Simulation summary

[mTASK] fcc Xe (remark: doubtful): harmonic average of the effective mass of holes over crystal directions = 1.954 m_e
[GGA-PBEsol] Mg3Y4Sn [R-3m]: E_form = -0.31 eV per atom
[r²SCAN] tetragonal Co₂Fe₅Sn [I4/mmm]: cell volume per atom = 12.7 Å3/atom
[HSE] wurtz-kesterite Cu₂S₄SiZn, -1.5% [100] uniaxial strain: calculated minimum vertical band gap = 3.175 eV; vs expt.: unstrained Cu2S4SiZn (wurtz-stannite, Pmn21): smallest direct gap = 3.48 eV (single crystal, E parallel to c, extrapolated to 0 K, piezoreflectance)
[r2SCAN+rVV10] monoclinic S₂SeTeTi₂ [Cm]: crystallographic density Dx = 4.557 g/cm^3, avg. NN distance rNN = 2.493 angstrom, a = 13.80 angstrom, unit-cell edge length b = 3.513 angstrom, lattice parameter c = 6.122 angstrom, interaxial angle β in the conventional cell = 115.8 degrees
[r²SCAN] rhombohedral Mo₂W₅ [R3̄m]: cell volume per atom = 15.8 Å3/atom
[GGA-PBEsol] MgZrIrIn [F-43m]: E_form = -0.50 eV per atom
[GGA-PBEsol] orthorhombic B₄Mn [Immm], strained +4.5% in shear between [001] and [100]: density of states N(E) averaged over approximately EF ± 0.2 eV = 0.157 states/eV per atom, spin polarisation in the vicinity of the Fermi level = -11.16 %, largest on-site spin moment = 0.553 Bohr magnetons, strain energy Es = 11.11 meV/atom, tangential stress = 10.91 GPa
[PBEsol+D3(BJ)] tetragonal GeHg₂Te₄ [I4̄2m]: conduction-band effective mass = 0.07 m_e
[HSE] Ba3Ni2O6 [I4/mmm], -2.4% biaxial strain in the (100) plane: net magnetization = 0.18 μB per atom
[WC] orthorhombic N₂NbTa [Imm2], -2% equibiaxial strain in (001) (remark: doubtful: the gap is so narrow that the bands may be inverted): conduction-band effective mass = 0.40 m_e
[GGA-PBEsol] orthorhombic Ga₂NbO₈Ta [Cmmm], under an applied pressure of 6 GPa: θD from elastic constants = 563.4 K
[HSE] hexagonal CGeY₂ [P6₃/mmc]: softest optical mode frequency at q = 0 (negative if unstable) = 56.89 cm⁻¹
[GW (G0W0@r2SCAN)] monoclinic C₂H₃AuClN [P2₁/m], under an applied pressure of 1.5 GPa: calculated minimum vertical band gap = 5.436 eV
[r²SCAN] monoclinic Cu₂GeMgS₂Se₂ [C2]: E_form = -0.66 eV per atom
[SevenNet-0 (machine-learned potential)] cubic F₆HfNb [Fm3̄m]: E_form = -3.00 eV per atom
[SevenNet-0 (machine-learned potential)] orthorhombic Eu₂SeSnTe₂ [Imm2]: total-energy difference E − E(ordered Immm) = -3.405 meV/atom
[optB86b-vdW] Pt4AuNi5 [P4/mmm], no spin: density of states N(E) averaged over approximately EF ± 0.4 eV = 1.704 states/eV per atom
[r²SCAN] La4ZnPdN4 [Cmmm]: E_form = -1.28 eV per atom
[GGA-PBEsol] rhombohedral KNdO₂ [R3̄m], keeping the RbNdO₂ lattice: net magnetization = 0.75 μB per atom
[r²SCAN] monoclinic CrRhTa₂V₂ [P2/m]: cell volume per atom = 14.7 Å3/atom
[DFT-LDA] RePd2Co [I4/mmm], on the lattice of MnPd2Co: net magnetization = 0.00 μB per atom
[HSE] orthorhombic As₃Ga₅In₃P₅ [Pmm2]: threshold energy for strong absorption (10 per micrometer) = 2.650 eV, power reflection coefficient at 589 nm = 31.49 %, n(589 nm) = 3.536, imaginary part of the refractive index at 589 nm = 0.266, imaginary part of the refractive index at 193 nm = 2.688
[optB88-vdW] wurtzite CdSe: harmonic average of the effective mass of holes over crystal directions = 0.154 m_e; vs expt.: hole mass = 0.6 m_e
[r²SCAN] Fe3ZnCd2 [P4/mmm] (remark: without LO-TO splitting): ω_max(Γ) = 243 cm⁻¹
[HSE06+D3] trigonal FIrSe [P3m1], keeping the IrSF lattice: calculated energy band gap = 2.38 eV
[r2SCAN+D3(BJ)] 1T'-TaTe₂ [C2/m], under an applied pressure of 3 GPa: largest Ta–ligand distance in the first coordination shell = 2.879 angstrom, relative change in volume ΔV/V0 = -6.086 %
[GGA-PBEsol] tetragonal GaGeMn [P4/nmm], +3.6% equibiaxial strain in (001), other strain components zero (remark: doubtful): net magnetization = 0.68 μB per atom; vs expt.: unstrained GaGeMn (Cu2Sb type, P4/nmm): saturation moment per atom = 0.553 μB
[DFT-LDA] trigonal BiO₆SrTa [P312]: calculated energy band gap = 1.71 eV
[SG4] hexagonal AuBaSn [P6₃/mmc]: density of states N(E) averaged over approximately EF ± 0.2 eV = 1.102 states/eV per atom, E − E(P6̄m2) = 28.28 meV/atom
[GGA-PBEsol] Ag2O [R-3m], +1.2% biaxial strain in the (0001) plane: density of states N(E) averaged over approximately EF ± 0.2 eV = 0.696 states/eV per atom, strain energy Es = 0.916 meV/atom, half-trace of the in-plane stress tensor (compression negative) = 1.088 GPa
[HSE] tetragonal PbSn₂Te₄Zn [P4mm], under an applied pressure of 8 GPa: calculated energy band gap = 0.00 eV